Computed values

| Formula | Symmetry | Theory | Remark | ΔH_mix relative to InAl2SbAs2 (Imm2) and InGa2SbAs2 (Imm2) [meV per atom] |
|---|---|---|---|---|
| InAlGaSbAs2 | C2 | r2SCAN+D3(BJ) | doubtful: it includes the strain energy of another functional's geometry | 2.079 |